Computed values

compound & space group & functional & fraction of the spin-twist energy cost canceled by competing exchange interactions [%] \\
\hline
rhombohedral Rh2AlFeO6 & R3 & r2SCAN+U & 0.00 \\